Calculated properties

| crystal | symmetry | case | theory | remark | result | measured |
|---|---|---|---|---|---|---|
| MnScN2 | No. 26 | - | r²SCAN | - | net magnetic moment 0.00 μB/atom | - |
| Sc3NbFe6Al2 | No. 156 | - | r²SCAN | - | largest atomic moment 2.40 μB; magnetisation 0.01 T; size of the spin polarisation at Fermi level 12 % | - |
| Hf3Fe2CuSn3 | P-62m | - | PBEsol | - | volume 17.3 Å³/atom | - |
| ordered Fe2Ge0.5Si0.5 | No. 156 | - | r²SCAN | - | shear modulus 44 GPa; Young's modulus 121 GPa | - |
| Sc3Sn4B | No. 2 | - | r²SCAN | - | density 5.91 g/cm³; energy above competing phases 115 meV/atom; cohesive energy 4.41 eV/atom; states at Fermi level 0.55 per eV per atom | - |
| Sr2CoRh | No. 160 | - | r²SCAN | - | formation energy -0.10 eV/atom | - |
| FeTiTe | F-43m | - | r²SCAN | - | formation energy -0.41 eV/atom | - |
| YAl3S6 | No. 130 | - | r2SCAN+rVV10 | - | formation energy -1.50 eV/atom | - |
| CuCo3O4 | No. 12 | - | r2SCAN+U | - | magnetisation 0.30 T; lead of parallel spins over the best other order -83 meV per magnetic atom | - |
| Tl5Y3S12 | C2 | - | r²SCAN | the magnetic order is undecided | net magnetic moment 0.03 μB/atom | - |
| AgInTe2 | No. 115 | - | r²SCAN | - | formation energy -0.36 eV/atom | AgInTe2 (I-42d): formation enthalpy -123 kJ/mol |
| Sc2GaTiO5 | No. 8 | - | r2SCAN+U | - | formation energy -3.22 eV/atom | - |
| CaLaMgTaO6 | No. 146 | - | r²SCAN | - | volume 12.4 Å³/atom | - |
| Sr2MoOS3 | Pc | - | r²SCAN | - | density 4.25 g/cm³; energy above competing phases 94 meV/atom; cohesive energy 4.99 eV/atom | - |
| CaMo3P | P4/nmm | - | r²SCAN | - | volume 17.7 Å³/atom | - |
| Ti5N4 | No. 87 | treated as non-magnetic | r²SCAN | - | density 5.19 g/cm³; cohesive energy 6.54 eV/atom; states at Fermi level 0.591 per eV per atom | - |
| ordered Cd0.5Zn0.5Se | No. 115 | light: lamp, lifetime: 1, gap: HSE06, bands: semilocal, shift: 0.09 | a photovoltaic cell's simulation (drift-diffusion from r2SCAN and HSE06, with an input set by hand) | with an input set by hand | cell efficiency under the lamp 31.1 %; open-circuit voltage under the lamp 0.90 V; short-circuit current per watt under the lamp 439 mA/W; fill factor under the lamp 79 % | - |
| FePdSb4 | No. 10 | - | r2SCAN+rVV10 | - | largest atomic moment 1.29 μB; magnetisation 0.00 T; size of the spin polarisation at Fermi level 0.00 %; lead of parallel spins over the best other order -17 meV per magnetic atom | - |
| BaZnPtTe3 | No. 31 | - | r²SCAN | - | volume 30.0 Å³/atom | - |
| Fe7Mo3O18 | P42/mcm | - | r2SCAN+U | - | theoretical least direct gap 0.17 eV | - |
| T′-La2CuO4 (103) | No. 139 | - | r²SCAN | - | ionization energy 5.16 eV | - |
| MnNBr | No. 59 | - | r2SCAN+rVV10 fit to orders, Monte Carlo | - | Curie temperature by the fit to orders 200 K | - |
| Y3Ge | No. 11 | - | r²SCAN | the magnetic order is undecided | largest atomic moment 0.24 μB; magnetisation 0.00 T; size of the spin polarisation at Fermi level 0.00 %; lead of parallel spins over the best other order -2.1 meV per magnetic atom | - |
| CrIr2Ag | No. 12 | - | r²SCAN | - | largest atomic moment 2.67 μB; magnetisation 0.00 T; size of the spin polarisation at Fermi level 0.00 % | - |